When Nb on Zr's site in amorphous Cu50Zr50 (mean over sites) is calculated with r2SCAN (remark: not checked against measurements; a learned potential made the glass; only 1 site gave a value; sites were chosen for an easy hop of the host's atom), the binding energy to a neighbouring Zr vacancy (positive if they attract) is -0.26 eV and the barrier to hop into a neighbouring Zr vacancy is 0.59 eV.
We ran RPBE on r2SCAN geometries on Mg on Zr's site in amorphous Ru50Zr50 (mean over sites) (remark: not checked against measurements; a learned potential made the glass; only 1 site gave a value; sites were chosen for an easy hop of the host's atom) and found that its binding energy to a neighbouring Zr vacancy (positive if they attract) is 0.01 eV and its barrier to hop into a neighbouring Zr vacancy is 0.21 eV.